Calculations on GaS on BiOBr with r2SCAN+rVV10 with HSE06 band edges (remark: this method failed a lab check: barrier for holes) yield a valence band lineup (BiOBr measured from GaS) of -1.11 eV.
With r2SCAN+rVV10 with HSE06 band edges, we obtain for a PtTeSe/Mo₀.₂₅W₀.₇₅S₂ van der Waals heterostructure (remark: this method failed a lab check: barrier for holes) a valence band lineup (Mo₀.₂₅W₀.₇₅S₂ measured from PtTeSe) of -0.331 eV.